Calculated properties

r²SCAN+rVV10 predicts that C$_{10}$H$_{20}$CaN$_2$O$_8$S$_2$ (P-1, #2) has a hole effective mass m$_h$* at 17° from [001] of 14 m0. r²SCAN+rVV10 predicts that RbCuAsCl$_6$ (C2, #5) has a m$_h$* along a of 5.3 m0 and a hole eff. mass (c direction) of 34 m0. r²SCAN+U predicts that Sr$_2$TaMoO$_6$ (I4/m, #87) has a ρ$_{calc}$ of 6.93 g/cm3. r²SCAN+rVV10 gives Na$_2$AgPaTe$_4$ (P2/m, #10) an enthalpy of formation of -0.84 eV/atom. r²SCAN+rVV10 predicts that CaY2Te3 (P-3m1) has a ρλ along the worst axis of 107 ×10⁻¹⁶ Ω m². r²SCAN+rVV10 predicts that the 121Sb Mössbauer spectrum of Sc$_4$BiSb$_3$ (I4/mmm, #139) has an average isomer shift relative to InSb of 1.32 mm/s. r²SCAN+rVV10 gives Cs$_3$GaBr$_4$ (Pmn2$_1$, #31) a Cs 5p electron count per atom (filled states) of 6.0, a normalized first moment of the occupied Cs 5p projected density of states about the VBM of -7.57 eV, a Ga 4s electron count per atom (filled states) of 1.9, a normalized first moment of the occupied Ga 4s projected density of states about the VBM of -3.02 eV, a Ga 4p electron count per atom (filled states) of 1.0 and a Br 4p electron count per atom (filled states) of 5.7. r²SCAN+U gives HgCd$_2$PuO$_6$ (P1, #1) a net spin moment of 0.20 μB/atom. r2SCAN predicts that In$_3$S$_4$ (Fd-3m, #227) has a main component V$_{zz}$ of the EFG tensor at S of 6.43 ×10²¹ V/m², a (V$_{xx}$ − V$_{yy}$)/V$_{zz}$ at the S site of 0.00, an absolute value of eQV_zz/h at the sulfur nucleus of 10.8 MHz and a maximum sulfur nuclear quadrupole resonance (NQR) frequency of 5.39 MHz. r2SCAN gives Ir$_6$Ga$_3$Sn$_2$B$_2$ (P-62m, #189) an electronic DOS at the Fermi energy of 0.25 per eV per atom. r²SCAN+U predicts that NaAgPuCl$_6$ (P-31c, #163) has a closest Pu–Cl contact distance of 2.62 angstrom, a closest Ag–Cl contact distance of 2.76 angstrom and a closest Na–Cl contact distance of 2.78 angstrom. r²SCAN+U predicts that SmMoO$_4$ (C2/c, #15) has an average volume per atom of 12.8 Å³/atom. r2SCAN predicts that Sm$_2$Co$_{17}$H$_3$ (R-3m, #166) has an average Sm Bader charge of 1.56 e, an average Co Bader charge of -0.11 e and an average H Bader charge of -0.41 e. r2SCAN predicts that LaRu$_2$Ge$_2$ (I4/mmm, #139) has a modulus of rigidity of 65.8 GPa, a Young's modulus (Y) of 168 GPa, a Poisson's ratio of 0.27, a ρ$_{calc}$ of 8.58 g/cm3, a bulk modulus of 122 GPa and a universal anisotropic index of 0.22. r2SCAN predicts that HfFe (Pm-3m, #221) has a computed bandgap of 0.00 eV. r2SCAN predicts that Mn$_2$Pd$_4$InSn (R-3m, #166) has a closest Mn–Pd contact distance of 2.75 angstrom, a closest Pd–Sn contact distance of 2.75 angstrom and a closest Pd–In contact distance of 2.77 angstrom. r²SCAN+rVV10 gives C6H14CuN2O6 (P21) a N 2p electron count per atom (filled states) of 3.8, a normalized first moment of the occupied N 2p projected density of states about the VBM of -5.26 eV, a H 1s electron count per atom (filled states) of 0.5, a normalized first moment of the occupied H 1s projected density of states about the VBM of -6.29 eV, a Cu 3d electron count per atom (filled states) of 9.3 and a normalized first moment of the occupied Cu 3d projected density of states about the VBM of -2.22 eV. r2SCAN gives ordered Ga$_{0.6}$Al$_{0.4}$ (P-1, #2) a C$_{11}$ of 97.2 GPa, a C$_{12}$ of 59.6 GPa, a C$_{13}$ of 63.8 GPa, a C$_{22}$ of 87.1 GPa, a C$_{23}$ of 51.4 GPa and a C$_{33}$ of 92.2 GPa. r2SCAN predicts that LaNiPdSbAs (P4/nmm) has a La 5d electron count per atom (filled states) of 2.2, a La 4f electron count per atom (filled states) of 0.2, an occupied La 4f band centre relative to E$_F$ of -1.92 eV, a Ni 3d electron count per atom (filled states) of 8.9, an occupied Ni 3d band centre relative to E$_F$ of -2.23 eV and a Pd 4d electron count per atom (filled states) of 9.3. r2SCAN predicts that Sc4IrPd2Ag (R-3m) has an enthalpy of formation of -0.82 eV/atom. r2SCAN predicts that the 193Ir Mössbauer spectrum of TiIr$_5$Ga$_4$ (P4/mmm, #123) has a mean isomer shift δ with respect to metallic iridium of -0.70 mm/s. HSE06 predicts that C$_4$H$_4$N$_4$O$_8$ (P-1, #2) has a computed bandgap of 5.26 eV. r2SCAN gives Y$_2$GaSnGe (Pmmn, #59) a main component V$_{zz}$ of the EFG tensor at Y of -1.98 ×10²¹ V/m², a (V$_{xx}$ − V$_{yy}$)/V$_{zz}$ at the Y site of 0.96, a main component V$_{zz}$ of the EFG tensor at Ga of -7.03 ×10²¹ V/m², a (V$_{xx}$ − V$_{yy}$)/V$_{zz}$ at the Ga site of 0.43, an absolute value of eQV_zz/h at the gallium nucleus of 29.1 MHz and a maximum gallium nuclear quadrupole resonance (NQR) frequency of 15.0 MHz. r2SCAN predicts that Tm$_2$Fe$_3$Si$_5$ (P4/mnc, #128) has a closest Fe–Si contact distance of 2.29 angstrom and a closest Tm–Si contact distance of 2.72 angstrom.